Q: What does DD-r2SCAN give for a manganese dopant on a hafnium site (Mn_Hf) in monoclinic hafnium dioxide (P21/c) (net magnetization 4 μB (q = +1), 3 μB (q = 0)) (remark: the spin is unsure; the host also self-traps holes; from an extrapolated curve; such barriers missed their lab check, and real ones can be far lower)?
A: The classical capture barrier from the configuration-coordinate curves (hole capture at charge 0) is 0.00 eV and the Marcus capture barrier (hole capture at charge 0) is 0.01 eV.

Task: estimate the HISS result for an antimony–vacancy defect pair (Sb_Si–Va_Si) in Si (elemental silicon) (net magnetization 0 μB (q = +1), 1 μB (q = 0)) (remark: the spin is unsure; such barriers missed their lab check, and real ones can be far lower).
Answer: classical capture barrier from the configuration-coordinate curves (hole capture at charge 0) 0.06 eV and Marcus capture barrier (hole capture at charge 0) 0.04 eV

Q: What does HISS give for a vacancy–vacancy defect pair (Va_Ga–Va_N) in GaN (gallium mononitride) (net magnetization 2 μB (q = +2), 1 μB (q = +1)) (remark: from an extrapolated curve; such barriers missed their lab check, and real ones can be far lower)?
A: The classical capture barrier from the configuration-coordinate curves (electron capture at charge +2) is 1.42 eV and the classical capture barrier from the configuration-coordinate curves (hole capture at charge +1) is 0.11 eV.

Task: estimate the HISS result for carbon in an interstitial position (C_i) in β-trisilicon tetranitride (net magnetization 1 μB (q = +1), 2 μB (q = 0), metastable geometry for q = 0) (remark: one vibration describes it poorly; from an extrapolated curve; such barriers missed their lab check, and real ones can be far lower).
Answer: classical capture barrier from the configuration-coordinate curves (electron capture at charge +1) 0.01 eV

Task: estimate the r2SCAN result for iron in an interstitial position (Fe_i) in alpha-quartz silicon(IV) oxide (P3221) (net magnetization 3 μB (q = -1), 2 μB (q = -2), metastable geometry for q = -2) (remark: one vibration describes it poorly; the carrier changes its orbital on the way; such barriers missed their lab check, and real ones can be far lower).
Answer: classical capture barrier from the configuration-coordinate curves (electron capture at charge -1) 0.90 eV